Simulation summary

We ran DFT-r2SCAN on orthorhombic In5CdPm6 (Immm) and found that its K0 is 58 GPa.
We ran DFT-r2SCAN on lacunar spinel V4AlS8 (F-43m) and found that its K0 is 81 GPa.
When tetragonal CdK2GeS4 (I-42m) is calculated with DFT-r2SCAN, the K0 is 28 GPa.
We ran DFT-r2SCAN on orthorhombic Hf2LiN3 (Cmcm) and found that its K0 is 132 GPa.
When hexagonal HfGdB4 (P6/mmm) is calculated with DFT-r2SCAN, the K0 is 202 GPa.
In experiments on ZnAl2Se4 (I-4), the bulk modulus is 43.7 GPa (defect chalcopyrite, second-order Birch-Murnaghan fit, high-pressure X-ray diffraction). We ran DFT-r2SCAN on ZnAl2Se4 (I-4) and found that its K0 is 45 GPa.
We ran DFT-r2SCAN on cubic Ru4Cu3O12 (Im-3) and found that its K0 is 241 GPa.
We ran r2SCAN+U on Lu2NiMnO6 (P21/c) and found that its K0 is 201 GPa.